spinel MgGa2O4 (Fd-3m), -1% biaxial strain in the (001) plane by PET-OMAD-S (machine-learned potential) -> energy relative to the unstrained cell 1.395 meV/atom, mean in-plane stress, positive in tension -2.070 GPa
kesterite SnHgCu2Se4, (001) plane strained biaxially by +2% by PBEsol+D3(BJ) -> energy relative to the unstrained cell 2.801 meV/atom, mean in-plane stress, positive in tension 0.929 GPa
γ-magnesium orthosilicate, -2.4% strain along [110], no Poisson relaxation by rigid-ion Morse (force field) -> energy relative to the unstrained cell 5.871 meV/atom, uniaxial stress, positive in tension -8.335 GPa
Mg2AsI (P3m1, No. 156), (10-10) plane strained biaxially by -2.25% by PET-OMat-S (machine-learned potential) -> energy relative to the unstrained cell 7.871 meV/atom, mean in-plane stress, positive in tension -2.137 GPa
α-lithium aluminum oxide, -1.5% strain along [0001], no Poisson relaxation by PBEsol -> energy relative to the unstrained cell 1.362 meV/atom, uniaxial stress, positive in tension -3.717 GPa
Al2Cu4AgNi (R3m, No. 160), +0.8% uniaxial strain parallel to [11-20] by EAM (force field) -> energy relative to the unstrained cell -0.099 meV/atom, uniaxial stress, positive in tension -0.156 GPa
InAl5As3P3 (P1, No. 1), +1.2% uniaxial strain parallel to [100] by PBEsol -> energy relative to the unstrained cell 1.061 meV/atom, uniaxial stress, positive in tension 1.285 GPa
Cs2PdI2F4 (C2/m), +1% uniaxial strain along [010] by PBE -> energy relative to the unstrained cell 0.148 meV/atom, uniaxial stress, positive in tension 0.214 GPa